Task: estimate the GFN1-xTB (tight binding) result for wurtzite GeC (P63mc) (-2.25% biaxial strain in the (0001) plane).
Answer: energy relative to the unstrained structure 16.14 meV/atom and mean in-plane stress σ∥ (positive = tensile) -9.604 GPa

Task: estimate the PET-OMat-S (machine-learned potential) result for ordered In0.8Ga0.2As0.2Sb0.8 (Imm2) (ε_biax = +1.6% in the (001) plane).
Answer: energy relative to the unstrained structure 2.881 meV/atom and mean in-plane stress σ∥ (positive = tensile) 0.848 GPa

Task: estimate the SevenNet-0 (machine-learned potential) result for RuCo2NiAl4 (P4/mmm) (ε_biax = +2.4% in the (100) plane).
Answer: energy relative to the unstrained structure 6.797 meV/atom and mean in-plane stress σ∥ (positive = tensile) 3.937 GPa

Task: estimate the GAM result for MoIrCo5Al (Amm2) (ε_biax = -0.5% in the (100) plane).
Answer: energy relative to the unstrained structure 1.351 meV/atom and mean in-plane stress σ∥ (positive = tensile) -2.639 GPa

Task: estimate the SevenNet-0+D3(BJ) (machine-learned potential) result for ZnIn2Se4 (R3m) (+3% biaxial strain in the (0001) plane).
Answer: energy relative to the unstrained structure 10.82 meV/atom and mean in-plane stress σ∥ (positive = tensile) 2.148 GPa

Q: What does MACE-MPA-0 (machine-learned potential) give for ordered MnSn0.5Ge0.5 (I4mm) ((001) plane strained biaxially by +3%, remaining dimensions unchanged)?
A: The energy relative to the unstrained structure is 7.768 meV/atom and the mean in-plane stress σ∥ (positive = tensile) is 2.304 GPa.

Q: What does PBEsol give for Co3GeSi (Cmcm) ((001) plane strained biaxially by -2.4%, remaining dimensions unchanged) (remark: doubtful)?
A: The energy relative to the unstrained structure is 21.00 meV/atom.

Task: estimate the PET-MAD-S 1.6 (machine-learned potential) result for HfCo6Ge6 (P6/mmm) (+1.6% biaxial strain in the (10-10) plane, other dimensions held).
Answer: energy relative to the unstrained structure 8.533 meV/atom and mean in-plane stress σ∥ (positive = tensile) 6.399 GPa

Q: What does PBEsol+D3(BJ) give for Be2F3I (Cm) (uniaxially strained by +1.5% along [010])?
A: The energy relative to the unstrained structure is 1.127 meV/atom and the σ_uniaxial (tensile > 0) is 1.545 GPa.

Task: estimate the PET-OMAD-S (machine-learned potential) result for HfV2C2 (R-3m) (uniaxially strained by +1.5% along [11-20]).
Answer: energy relative to the unstrained structure 2.467 meV/atom and σ_uniaxial (tensile > 0) 4.782 GPa

Q: What does PET-OMAD-S (machine-learned potential) give for Zr3PdSi3 (C2/m) (ε_biax = +1.5% in the (001) plane)?
A: The energy relative to the unstrained structure is 5.902 meV/atom and the mean in-plane stress σ∥ (positive = tensile) is 3.650 GPa.

Q: What does PBEsol give for Ba2SrIn2As4 (C2/m) (ε_biax = +0.8% in the (001) plane)?
A: The energy relative to the unstrained structure is 0.811 meV/atom and the mean in-plane stress σ∥ (positive = tensile) is 0.580 GPa.

Task: estimate the MACE-MPA-0 (machine-learned potential) result for In5AlP5Sb (Pmm2) (uniaxially strained by -1% along [100]).
Answer: energy relative to the unstrained structure 0.621 meV/atom and σ_uniaxial (tensile > 0) -0.742 GPa

Q: What does PBEsol give for Cd4Mg3S2Se5 (R3m) (ε_biax = -1.2% in the (11-20) plane)?
A: The energy relative to the unstrained structure is 2.733 meV/atom and the mean in-plane stress σ∥ (positive = tensile) is -1.659 GPa.

Task: estimate the MACE-MPA-0+D3(BJ) (machine-learned potential) result for ordered In0.25Ga0.75TlSe2 (P3m1) (ε_biax = -0.5% in the (0001) plane).
Answer: energy relative to the unstrained structure 0.327 meV/atom and mean in-plane stress σ∥ (positive = tensile) -0.375 GPa

Task: estimate the r²SCAN result for NaAuC2 (P4/mmm) ((001) plane strained biaxially by +2%, remaining dimensions unchanged).
Answer: energy relative to the unstrained structure 2.436 meV/atom and mean in-plane stress σ∥ (positive = tensile) 1.028 GPa